Task: estimate the PET-OMat-S (machine-learned potential) result for alpha-tungsten diphosphide(010) (6.3 Å film).
Answer: surface formation energy 1.68 J m⁻²

Q: What does DFT-HSE06 give for Zr2Ge3SiN8 (Imm2)?
A: The calculated largest spacing between adjacent energy levels near the Fermi level is 1.329 eV and the calculated E_gap (HOMO-LUMO) is 1.329 eV.

Q: What does optB88-vdW give for cubic Sr2P(110) (#227) (11.0 Å film)?
A: The workfunction is 1.71 eV.

Q: What does r²SCAN+D3(BJ)-ATM give for a neutral K self-interstitial in trigonal KGeVCl6 (#149) (27-atom cell)?
A: The total spin moment per cell is 7 μB and the largest local magnetic moment (spin contribution) is 2.128 μB.

Q: What does optB88-vdW give for tetragonal MoAl4(101) (#87) (12.4 Å film) (remark: doubtful: it includes the strain energy of another functional's geometry)?
A: The surface formation energy is 1.49 J m⁻².

Q: What does DFT-HSE06 give for orthorhombic Cu2CdSiS2Se2(110) (#42) (5.5 Å film)?
A: The ionization energy is 6.47 eV.

Q: What does PET-OMat-S (machine-learned potential) give for a neutral Te self-interstitial in CsCl-type barium telluride (32-atom cell, Ba-rich)?
A: The energy of formation is 3.86 eV.

Task: estimate the DFT-r2SCAN result for monoclinic MnPdTe4(010) (#12) (4.0 Å film) (remark: doubtful).
Answer: electron affinity (EA) 4.30 eV